compound, space group, theory, result
MgSiTe3, C2/m, HSE06 hybrid DFT, computed lowest direct bandgap 1.89 eV
BaSrSn, Pnma, HSE06 hybrid DFT, computed lowest direct bandgap 0.47 eV; mass per unit volume 4.57 g/cc; energy above the convex hull of competing phases -30 meV per atom